Compound	Space group	Theory	Result
La-Pd-Sn compound La12Pd5Sn	No. 71	r2SCAN	field gradient Vzz (Sn) 5.67 ×10²¹ V/m²; field gradient's asymmetry (Sn) 0.82
LaYSc2S4	P2/m	r2SCAN	nearest neighbours (Sc–S) 2.60 Å; nearest neighbours (Y–S) 2.80 Å; nearest neighbours (La–S) 2.87 Å
Ba5YO6 (barium yttrium oxide)	No. 12	r2SCAN	energy of formation -2.85 eV/atom
orthorhombic LuFeO3	Pnma	r2SCAN+U	energy of formation -2.84 eV/atom
Ca2Ag3USe6	C2/m	r2SCAN+rVV10	mean electron mass 2.80 m_e
C14 SrMg2	P63/mmc	r2SCAN	elastic constant (C11) 52.9 GPa; elastic constant (C12) 17.1 GPa; elastic constant (C13) 11.4 GPa; elastic constant (C33) 59.1 GPa; elastic constant (C44) 14.9 GPa
CeNi2Si2 (cerium nickel silicide)	No. 139	r2SCAN	colour CIELAB (L*) 72; colour CIELAB (a*) 7; colour CIELAB (b*) 11; colour CIELAB (C*) 13
SrCaCu2O4 (strontium calcium copper oxide)	No. 38	r2SCAN	elastic constant (C11) 263 GPa; elastic constant (C12) 34.0 GPa; elastic constant (C13) 117 GPa; elastic constant (C22) 123 GPa; elastic constant (C23) 57.5 GPa; elastic constant (C33) 270 GPa